DFT results

With r2SCAN, we obtain for platinum dialuminide in Fm-3m, no. 225 (fluorite structure, [111] tension at a constant hydrostatic pressure of 8 GPa, other stress components relaxed, stress and strain relative to the hydrostatic state) a transverse strain (perpendicular to the load and to [1-10], at 1% tensile strain) of -0.4 %, a transverse strain (perpendicular to the load and to [1-10], at 2.5% tensile strain) of -0.9 %, a transverse strain (perpendicular to the load and to [1-10], at 5% tensile strain) of -1.8 % and a transverse strain (perpendicular to the load and to [1-10], at 7.5% tensile strain) of -2.7 %.